Calculated properties

At the DFT (PBEsol) level, Cd$_{3}$ZnTe$_{3}$S [Cm] shows a formation energy of -0.44 eV per atom.